CHCHCHC(ads) → CCHCHC(ads) + H(ads) on the Rh(100) surface
functional: harmonic transition-state theory on RPBE//rev-vdW-DF2
lg(k_fwd/s⁻¹) at 200 °C: 10.6
lg(k_fwd/s⁻¹) at 300 °C: 11.1
lg(k_fwd/s⁻¹) at 400 °C: 11.5
log10 kb (s⁻¹ per site, unit coverages) at 300 °C: 6.9

amorphous oxide with a metal composition of In:Ga:Zn = 1:4:1, O atom (neighbours Ga at 1.85 Å (which has 4 O), Ga at 1.88 Å (4 O), Ga at 1.89 Å (4 O); 2.5 Å from the defect) at an O vacancy holding one H (charge +1; as H on metal; the missing O was bonded to 3 Ga; nearest metals Ga at 1.8 Å, Ga at 2.0 Å, Ga at 2.5 Å, Ga at 3.4 Å and In at 3.6 Å)
functional: HSE06 ΔSCF on r2SCAN geometries
remark: not checked against measurements; a learned potential made the glass; without the cell's charged background, about 0.2 eV higher per unit of positive charge
ΔEB(O 1s) with respect to the pristine-film O average: 1.08 eV

bare wurtzite ZnO(10-10), C atom (in C4H13N2Si; bonded to 3 H and N; one of 4 alike) of the adsorbed product of the step SiH(NMe2)3 → SiH(NMe2)2* + NMe2*, coverage 0.75 per nm²
functional: HSE06 ΔSCF on r2SCAN+rVV10 geometries
remark: its lab check passed, but had no case like this; the product may have lower forms
C 1s core-level binding energy (CLBE, from the surface's pre-adsorption vacuum level, aligned to one measured peak): 291.87 eV

diamond-cubic germanium, N on a lattice site next to Sn on a lattice site (N_Ge–Sn_Ge), C_3v configuration in the 0 charge state, lattice constants fixed at measured values
functional: r2SCAN
average N–Ge bond length (3 bonds of the defect N, 64-site supercell, single k-point): 2.112 Å
net integrated spin magnetization: 1 μB

(Li, Hf) co-doped layered hexagonal GaN with 8.33% Li and 16.7% Hf on the cation sites, layers held flat, fully relaxed, single Ga₃₆Hf₈Li₄N₄₈ SQS
functional: r2SCAN+rVV10
ECN of N: 3.9
average bond length of N: 2.000 Å

SiH₂Cl₂* → SiHCl₂* + H* on the Si-terminated Mo₃Si(110) surface with 3.7 PF₃/nm² preadsorbed, periodic surface cell of 1.35 square nanometres
functional: rev-vdW-DF2
remark: this method missed its lab check on clean surfaces' barriers; the layer rearranges into a higher form than its reference, and a lower one may exist; an adsorbed state may be short-lived
reaction barrier measured from the adsorbed reactant: 0.12 eV

monoclinic hafnium oxide (#14), W dopant on a Hf site next to a H interstitial defect (W_Hf–Hᵢ), spin-polarized, total moment 2 μB at charge state -1 and 1 μB at charge state -2, not the lowest-energy structure but a metastable one at charge state -2
functional: r2SCAN
remark: one charge would lose its carrier to a band; such values missed their lab check
structural relaxation energy of the q = -1 state from the atomic positions of the q = -2 state: 1.08 eV
Huang-Rhys parameter for charge state -1, from the relaxed geometry of charge state -2: 36
energy of the effective phonon mode at charge -1, 1D configuration coordinate for the -1/-2 transition: 24 meV
energy of the effective phonon mode at charge -2, 1D configuration coordinate for the -1/-2 transition: 22 meV

the reaction SiCl2SiCl3* → SiCl3* + SiCl2* on Si-terminated HfSi(210) (axes b < c < a)
functional: optB88-vdW//rev-vdW-DF2
remark: not checked against measurements
reaction energy for separately adsorbed reactants and products: -0.73 eV

bare W(110) slab, Cl atom (in Cl3W; bonded to W, and to W of the surface; one of 2 alike) of the adsorbed product of the step WCl4* → WCl3* + Cl* (earlier: WCl5 dissociates at its bond to Cl), coverage = 0.88/nm2
functional: r2SCAN ΔSCF on r2SCAN+rVV10 geometries
remark: its lab check passed, but had no case like this; the product may have lower forms
Cl 2p3/2 BE (vs. EF, one-point calibration to experiment): 198.63 eV

SiH3Cl adsorbed on Si-terminated NiSi2(111) precovered with 5.2 CH2CHCH2 per nm², 1.15 nm² cell
functional: rev-vdW-DF2
remark: this method missed its lab check on clean surfaces; the surface itself rearranges; the layer has a lower arrangement that the search missed; the search may have missed a lower arrangement of the layer
adsorption energy, with more negative values meaning stronger binding: -0.31 eV
shift in adsorption energy vs. the clean surface (positive if weaker): -0.01 eV

the reaction Ta(CH3)3Cl2* → Ta(CH3)2Cl2* + CH3* on Si-terminated TaSi2(10-12) precovered with 17.7 Ta per nm², 1.53 nm² cell
functional: harmonic transition-state theory on RPBE//rev-vdW-DF2
remark: the layer has a lower arrangement that the search missed; the surface itself rearranges; the saddle is mainly another motion than the bond's breaking; may be too fast, as any rise to the separated fragments isn't counted
log10 of the fraction of gas-phase collisions with the surface that lead to reaction at 300 °C: 0.0

0.25 ML O(fcc)/Ir(111)-(2×2), C atom (bonded to 3 H and Si) of intact adsorbed SiMeCl3, coverage = 0.98/nm2
functional: r2SCAN on r2SCAN+rVV10 geometries
remark: at best metastable, as a reacted form is lower
ground-state QTAIM charge of C: -0.78 e
final-state Bader charge of C, including the core-hole charge: -1.45 e
gain in QTAIM electron population of the adsorbate due to the core hole (exaggerates the charge transfer): 0.26